With DFT-r2SCAN, we obtain for ThCr2Si2-type LaCo2Si2 a B_0 of 110 GPa.
Calculations on MnO2 (100) covered by TiO2 (100) (P42/mnm) with r2SCAN+rVV10 with HSE06 band edges yield a valence band offset of TiO2 with respect to MnO2 of 0.00902 eV and a conduction band offset of TiO2 with respect to MnO2 of 1.61 eV.
With r2SCAN+rVV10, we obtain for Cd3InNS3 in Pmn21 a B_0 of 74 GPa.
Calculations on P-3m1 MgCl2(0001) on I41/amd GdVO4(100) with r2SCAN+rVV10 yield a work of separation W_sep of 0.260 J/m2, a shortest interatomic distance across the interface of 2.98 angstrom and an interfacial dipole of -0.205 eV.
With r2SCAN+rVV10, we obtain for NiAl(110) on ZrO2(001) (tetragonal zirconia structure) (remark: this method failed a lab check: a work of adhesion's change between two substrates) a work of separation W_sep of 0.910 J/m2, an adhesion work (no more than twice the surface energy of the metal) of 0.912 J/m2 and a Young–Dupré contact angle of 123 °.
With r2SCAN+rVV10, we obtain for Pm-3m FeNi3(110) on P63mc AlN(11-20) (remark: this method failed a lab check: work of separation) a work of separation W_sep of 2.42 J/m2.
Calculations on InSnTe2 in P4/mmm with DFT-r2SCAN yield a V/N of 31.3 Å3/atom.
With r2SCAN+rVV10 with HSE06 band edges, we obtain for P63/mmc GaS(0001) on R3m MoS2(0001) a valence band offset of GaS with respect to MoS2 of -0.426 eV and a conduction band offset of GaS with respect to MoS2 of 0.441 eV.